formula & case & method & remark & s contribution to the local spin moment in the PAW sphere [electrons] \\
\hline
InGaZnO$_{4}$ (amorphous) & H atom (neighbours Zn at 1.66 Å (which has 4 O); nearest O at 1.96 and 2.36 Å) with the most spin in its sphere at interstitial H (charge 0; as H on metal; nearest metals Zn at 1.7 Å, Ga at 2.4 Å, In at 2.7 Å, Zn at 2.8 Å and Ga at 2.9 Å) & HSE06 on r2SCAN geometries & a learned potential made the glass; the structure isn't a minimum in HSE06; this form is never the stable one in HSE06 & 0.232 \\